DFT results

* SnMgO3 (space group I4/mcm): r²SCAN with spin–orbit coupling SOC-induced valence-band spin splitting 0.00 meV, valence-band spin-splitting coefficient α 0.00 eV Å, spin-orbit-induced spin splitting in the conduction band 0.00 meV, spin-splitting parameter α of the conduction band 0.00 eV Å
* K2PtI6O18 (space group R-3): r2SCAN effective mass of holes in the a–b plane 6.3 m₀, c-axis hole mass mh,c 7.1 m₀
* La8CoCu2 (space group C2/m): r2SCAN partial DOS of La 5d states at EF per eV and La atom 0.92, partial DOS of La 4f states at EF per eV and La atom 0.11, partial DOS of Co 3d states at EF per eV and Co atom 0.45, partial DOS of Cu 3d states at EF per eV and Cu atom 0.086
* ReBr4 (space group C2/m): r²SCAN+rVV10 shifted to the HSE06 gap refractive index extrapolated to infinite wavelength 2.69, ion-clamped dielectric constant 7.25, real part of the complex refractive index at 589 nm 4.39, optical anisotropy Δn in the long-wavelength limit 0.462, double refraction for 589 nm light 3.067, direct absorption edge (α = 1 μm⁻¹) 1.83 eV
* IrRhLa3 (space group C2/m): r2SCAN ε′(633 nm) 3.5, imaginary part of the dielectric function at 633 nm 15
* ScHf2Zr4 (space group R-3m): r2SCAN E_f 0.02 eV atom⁻¹
* Ga2Au4Sr3 (space group C2/m): r2SCAN absorption cross section per particle volume (C_abs/V) for a small sphere immersed in water, 400 to 700 nm 25 μm²/μm³, absorption cross section per particle volume (C_abs/V) for a small sphere immersed in water, 700 to 1350 nm 6.2 μm²/μm³
* CoAgF4 (space group P-1): r²SCAN+U shifted to the HSE06 gap refractive index extrapolated to infinite wavelength 1.92, ion-clamped dielectric constant 3.69, real part of the complex refractive index at 589 nm 2.72, optical anisotropy Δn in the long-wavelength limit 0.438, double refraction for 589 nm light 1.245, direct absorption edge (α = 1 μm⁻¹) 2.01 eV
* K2SrF6 (space group P-1): r²SCAN shifted to the HSE06 gap theoretical absorption onset relative to the band gap 0.03 eV, direct absorption edge (α = 10 μm⁻¹) 3.37 eV, 589 nm absorption coefficient due to k-conserving transitions 0.00 per μm, η_max of an ideal 0.5 μm thick solar cell (direct transitions only) 1.9 %
* Zn2Pd13 (space group P-1): r2SCAN minimum palladium–zinc bond distance d_min 2.68 Å, nearest-neighbour spacing d(Pd–Pd) 2.69 Å
* TiVCoAl (space group F-43m): r2SCAN depth of the other spin channel's band edge below the valence band maximum 0.39 eV, conduction band edge splitting ΔEc between spin channels 0.03 eV
* In3Ag2Y3 (space group P-62m): r2SCAN absorption cross section per particle volume (C_abs/V) for a small sphere immersed in water, 400 to 700 nm 20 μm²/μm³, absorption cross section per particle volume (C_abs/V) for a small sphere immersed in water, 700 to 1350 nm 4.7 μm²/μm³
* La4BiSb2As (space group P2/m): r²SCAN+rVV10 atomic volume 33.8 Å³ per atom
* ZnRh3Y4 (space group P4/mmm): r2SCAN (remark: metallic, and in good metals electrons carry most of the heat) Pugh ratio (K/G) 3.04, vl 4.42 km s⁻¹, sound velocity vT (shear mode) 2.12 km s⁻¹, Debye velocity 2.38 km s⁻¹, Debye temperature θD 259 K, κph,min 0.64 W/(m K)
* In2Ba3Sb4 (space group C2/m): r²SCAN+rVV10 electric field gradient Vzz at In -7.46 ×10²¹ V/m², asymmetry parameter of the electric field gradient at In 0.21, In quadrupolar coupling constant CQ (absolute value) 139 MHz, highest pure quadrupole resonance frequency of indium 23.1 MHz
* GdCsSeS (space group P6_3mc): r²SCAN+rVV10 effective mass of holes in the a–b plane 0.78 m₀